{"compound": "P4/nmm LaOF(001) on Fm-3m Rh(100)", "method": "r²SCAN+rVV10", "remark": "an idealized interface; this method failed its lab check", "relaxed-ion inverse interface capacitance [m²/F]": 0.5, "relaxed-ion interfacial contribution to the equivalent oxide thickness [Å]": 0.2}
{"compound": "hexagonal boron nitride (0001) grown on 1L hafnium diselenide", "method": "r²SCAN+rVV10", "remark": "an idealized interface; this method failed its lab check", "relaxed-ion inverse interface capacitance [m²/F]": 8.0, "relaxed-ion interfacial contribution to the equivalent oxide thickness [Å]": 2.8}
{"compound": "cubic lanthanum hafnate (110) grown on cubic nickel disilicide (110)", "method": "r²SCAN+rVV10", "remark": "an idealized interface; this method failed its lab check", "relaxed-ion inverse interface capacitance [m²/F]": 2.0, "relaxed-ion interfacial contribution to the equivalent oxide thickness [Å]": 0.7}
{"compound": "orthorhombic lanthanum yttrium oxide (100) grown on cubic gold (110)", "method": "r²SCAN+rVV10", "remark": "an idealized interface; this method failed its lab check", "relaxed-ion inverse interface capacitance [m²/F]": 1.0, "relaxed-ion interfacial contribution to the equivalent oxide thickness [Å]": 0.3}
{"compound": "P41212 SiO2(101) on monolayer HfSe2, which rearranged", "method": "r²SCAN+rVV10", "remark": "an idealized interface; this method failed its lab check", "relaxed-ion inverse interface capacitance [m²/F]": -0.3, "relaxed-ion interfacial contribution to the equivalent oxide thickness [Å]": -0.1}
{"compound": "amorphous germanium dioxide grown on germanium (100), slab 1 of 3", "method": "r²SCAN+rVV10", "remark": "an idealized interface; not checked against measurements", "relaxed-ion inverse interface capacitance [m²/F]": 2.0, "relaxed-ion interfacial contribution to the equivalent oxide thickness [Å]": 0.7}
{"compound": "P-3m1 Ca(OH)2(0001) on Fm-3m TiC(100)", "method": "r²SCAN+rVV10", "remark": "an idealized interface; this method failed its lab check", "relaxed-ion inverse interface capacitance [m²/F]": -4.8, "relaxed-ion interfacial contribution to the equivalent oxide thickness [Å]": -1.7}
{"compound": "I41/amd HfSiO4(101) on P63/mmc Co(0001)", "method": "r²SCAN+rVV10", "remark": "an idealized interface; this method failed its lab check", "relaxed-ion inverse interface capacitance [m²/F]": 0.1, "relaxed-ion interfacial contribution to the equivalent oxide thickness [Å]": 0.0}
{"compound": "Pmc21 ScAlN2(010) on Pnma NiSi(001)", "method": "r²SCAN+rVV10", "remark": "carriers leaked into the film; an idealized interface; this method failed its lab check", "relaxed-ion inverse interface capacitance [m²/F]": -0.2, "relaxed-ion interfacial contribution to the equivalent oxide thickness [Å]": -0.1}
{"compound": "cubic calcium fluoride (110) grown on cubic zirconium nitride (100)", "method": "r²SCAN+rVV10", "remark": "carriers leaked into the film; an idealized interface; this method failed its lab check", "relaxed-ion inverse interface capacitance [m²/F]": -0.1, "relaxed-ion interfacial contribution to the equivalent oxide thickness [Å]": 0.0}
{"compound": "cubic lanthanum zirconate (110) grown on cubic rhodium (110)", "method": "r²SCAN+rVV10", "remark": "an idealized interface; this method failed its lab check", "relaxed-ion inverse interface capacitance [m²/F]": 2.7, "relaxed-ion interfacial contribution to the equivalent oxide thickness [Å]": 0.9}
{"compound": "monoclinic zirconia (110) grown on graphene", "method": "r²SCAN+rVV10", "remark": "an idealized interface; this method failed its lab check", "relaxed-ion inverse interface capacitance [m²/F]": 8.7, "relaxed-ion interfacial contribution to the equivalent oxide thickness [Å]": 3.0}
{"compound": "cubic strontium fluoride (110) grown on cubic copper (110)", "method": "r²SCAN+rVV10", "remark": "an idealized interface; this method failed its lab check", "relaxed-ion inverse interface capacitance [m²/F]": -1.4, "relaxed-ion interfacial contribution to the equivalent oxide thickness [Å]": -0.5}
{"compound": "cubic barium fluoride (111) grown on cubic nickel (111)", "method": "r²SCAN+rVV10", "remark": "an idealized interface; this method failed its lab check", "relaxed-ion inverse interface capacitance [m²/F]": -0.2, "relaxed-ion interfacial contribution to the equivalent oxide thickness [Å]": -0.1}
{"compound": "R-3m YOF(01-12) on I4/mmm WSi2(110)", "method": "r²SCAN+rVV10", "remark": "an idealized interface; this method failed its lab check", "relaxed-ion inverse interface capacitance [m²/F]": -0.8, "relaxed-ion interfacial contribution to the equivalent oxide thickness [Å]": -0.3}
{"compound": "cubic lanthanum hafnate (110) grown on cubic palladium (110)", "method": "r²SCAN+rVV10", "remark": "an idealized interface; this method failed its lab check", "relaxed-ion inverse interface capacitance [m²/F]": 3.1, "relaxed-ion interfacial contribution to the equivalent oxide thickness [Å]": 1.1}
{"compound": "cubic zinc gallate (110) grown on cubic nickel monoaluminide (110)", "method": "r²SCAN+rVV10", "remark": "an idealized interface; this method failed its lab check", "relaxed-ion inverse interface capacitance [m²/F]": 0.1, "relaxed-ion interfacial contribution to the equivalent oxide thickness [Å]": 0.0}
{"compound": "trigonal lanthanum oxide (0001) grown on cubic tantalum (111)", "method": "r²SCAN+rVV10", "remark": "an idealized interface; this method failed its lab check", "relaxed-ion inverse interface capacitance [m²/F]": -0.4, "relaxed-ion interfacial contribution to the equivalent oxide thickness [Å]": -0.1}
{"compound": "trigonal silica (10-10) grown on hexagonal ruthenium (0001)", "method": "r²SCAN+rVV10", "remark": "an idealized interface; this method failed its lab check", "relaxed-ion inverse interface capacitance [m²/F]": -1.6, "relaxed-ion interfacial contribution to the equivalent oxide thickness [Å]": -0.5}
{"compound": "Pnma SrZrO3(010) on P63mc MoN(10-10)", "method": "r²SCAN+rVV10", "remark": "it rests on a soft mode; an idealized interface; this method failed its lab check", "relaxed-ion inverse interface capacitance [m²/F]": 1.2, "relaxed-ion interfacial contribution to the equivalent oxide thickness [Å]": 0.4}
{"compound": "tetragonal zirconia (001) grown on cubic copper (100)", "method": "r²SCAN+rVV10", "remark": "an idealized interface; this method failed its lab check", "relaxed-ion inverse interface capacitance [m²/F]": 1.2, "relaxed-ion interfacial contribution to the equivalent oxide thickness [Å]": 0.4}
{"compound": "cubic carbon (100) grown on cubic vanadium nitride (100)", "method": "r²SCAN+rVV10", "remark": "carriers leaked into the film; an idealized interface; this method failed its lab check", "relaxed-ion inverse interface capacitance [m²/F]": -1.5, "relaxed-ion interfacial contribution to the equivalent oxide thickness [Å]": -0.5}
{"compound": "cubic barium zirconate (100) grown on hexagonal tungsten mononitride (10-10)", "method": "r²SCAN+rVV10", "remark": "it rests on a soft mode; an idealized interface; this method failed its lab check", "relaxed-ion inverse interface capacitance [m²/F]": 0.4, "relaxed-ion interfacial contribution to the equivalent oxide thickness [Å]": 0.2}
{"compound": "cubic lanthanum oxide (110) grown on cubic iridium (100)", "method": "r²SCAN+rVV10", "remark": "an idealized interface; this method failed its lab check", "relaxed-ion inverse interface capacitance [m²/F]": 0.3, "relaxed-ion interfacial contribution to the equivalent oxide thickness [Å]": 0.1}